Simulation summary

At the r2SCAN meta-GGA level, the InSb/a-P₀.₈Hf₀.₂O₂.₄ interface (remark: a learned potential made the glass; this method failed its lab check) shows an insulator mass density ρ of 2.770 g/cm3 and an insulator's high-frequency relative permittivity ε∞ of 2.168.
At the r2SCAN+rVV10 with HSE06 band edges level, PtGeSe(010) deposited on BaZrN₂(001) shows a valence band offset Ev(PtGeSe) − Ev(BaZrN₂) of -0.52 eV and a conduction band offset Ec(PtGeSe) − Ec(BaZrN₂) of -1.61 eV.
At the r2SCAN+rVV10 level, a LaCu₂(101̄1)/La₂Si₂O₇(001) stack shows a shortest nearest-neighbour distance across the interface of 2.19 Å and an interfacial dipole energy of -0.27 eV.
According to r2SCAN+rVV10, a film of Bi(0001) on Ta₂O₅(111) (B-type pentoxide structure) has an interfacial distance of 2.42 Å.
At the r2SCAN+rVV10 level, a Nb₂Se₉(010)/rhombohedral MoS₂(0001) stack shows a work of separation of 0.23 J/m², a shortest nearest-neighbour distance across the interface of 3.27 Å and an interfacial dipole energy of -0.10 eV.
At the r2SCAN with HSE06 band edges level, ScSb on 6H-SiC(0001) (remark: this method failed its lab check) shows an Ec − EF at the interface of 1.04 eV and an EF − Ev at the interface of 1.87 eV.
According to r2SCAN+rVV10 with HSE06 band edges, RbI(110) contacted by Ti₂C(110) (remark: this method failed a lab check: a barrier's change between two metals on one substrate) has an Ec − EF at the interface of 0.64 eV and an EF − Ev at the interface of 3.96 eV.
At the a dielectric-dependent hybrid + SOC level, the BaZr₀.₇₅Ti₀.₂₅O₃–YScO₃ heterointerface, strained to PrScO₃ (001) shows a valence band offset Ev(BaZr₀.₇₅Ti₀.₂₅O₃) − Ev(YScO₃) of -0.155 eV, a calculated band gap Eg of BaZr₀.₇₅Ti₀.₂₅O₃ of 4.411 eV and a calculated band gap Eg of YScO₃ of 6.354 eV.